DFT results

compound; symmetry; case; theory; result; observed
AuCl₃; P2₁/c, monoclinic; +2.25% biaxial strain parallel to (001); revPBE0; "calculated minimum direct band gap 3.307 eV; median optical transition energy E_med 7.995 eV"; -
BiPTe₂S₄; P1, triclinic; -; B3LYP; calculated minimum direct band gap 2.328 eV; -
KNaSr2Cl6; R3; -2.4% biaxial strain in the (10-10) plane; OFR2; calculated minimum direct band gap 5.364 eV; -
Pb4CdS2Se3; R-3m; on the lattice of Pb4MgS2Se3; HSE12s+SOC; "calculated minimum direct band gap 0.370 eV; reciprocal of the direction-averaged inverse hole effective mass 0.123 m_0"; -
AlGa₂N₂P; Imm2, orthorhombic; -; LDA; calculated minimum direct band gap 0.273 eV; -
ilmenite-type NbLiO₃; R3̄, rhombohedral; under uniaxial strain of +2.25% in the [11̄00] direction, other dimensions fixed; GW (G₀W₀@HSE06); calculated minimum direct band gap 6.321 eV; unstrained NbLiO3 (R3c): smallest direct gap 3.9 eV (single crystal, 298 K, direct transition)
Nb₂LiKS₆; R3, rhombohedral; +1% biaxial strain parallel to (101̄0); PBEsol; calculated minimum direct band gap 1.241 eV; -
Zn₄SiGe₃O₁₂; Cm, monoclinic; +3% biaxial strain parallel to (010); HSE06; "calculated minimum direct band gap 4.860 eV; strain-induced change in total energy 2.914 meV per atom; mean in-plane stress σ∥ (positive = tensile) 1.361 GPa"; -